monoclinic HfSnS4 (C2/m, no. 12) by PBE+D3(BJ) → formation energy -1.05 eV per atom
tetragonal Cu2TlSe2 (I4/mmm, no. 139), (100) facet, 3.8 Å film by r2SCAN+SOC → density of states within about 0.2 eV of the Fermi level 0.262 states/eV per atom
tetragonal Ba3ZrSn2O9 (P4/mmm, no. 123), neutral Zr-on-Ba antisite defect (site 1 of 2), 30-atom cell by HSE06@PBE → theoretical widest gap near the Fermi level 2.273 eV, theoretical gap between filled and empty levels 1.122 eV
monoclinic GePbN2O (Cm, no. 8) by MACE-MPA-0+D3(BJ) (machine-learned potential) → shear modulus (Hill average) 18.82 GPa, Young's modulus (Hill average) 49.35 GPa, highest zone-centre vibration of the computed cell 700.5 cm⁻¹, Poisson's ratio (Hill average) 0.311, longitudinal speed of sound in a polycrystal 3.227 km/s, transverse speed of sound in a polycrystal 1.691 km/s
zinc-blende GaP, (110) facet, 9.6 Å film by LDA (VWN) → theoretical band gap 0.84 eV; vs experiment: bulk GaP (zincblende, F-43m): band gap 2.3 eV (300 K)
monoclinic ZnAl6SnN8 (Pm, no. 6), neutral N vacancy (site 3 of 6), 32-atom cell by PBE → mean outward shift of the defect site's first shell of neighbours -0.020 Å, largest shift of a host atom 0.327 Å
tetragonal Ti2HfCN2 (I4/mmm, no. 139), (110) facet, 8.9 Å film by PBE → mean distance to the nearest neighbour 2.088 Å, distance between the film's outermost nuclei 6.837 Å, shortest distance between two atoms 1.976 Å
CaMoS2Cl (I-4m2), (100) surface, 7.6 Å film by PET-OMat-S (machine-learned potential) → surface energy 0.23 J/m²